## MgZnSn2O6 in R3, Cu substituting for Zn, 1 in 4
PBEsol results
lattice parameter along the a axis: 5.287 Å
unit-cell edge length c: 14.09 Å
average of the 3 shortest interatomic distances from the doping site: 2.056 Å
relative variation of the volume per atom: -0.147 %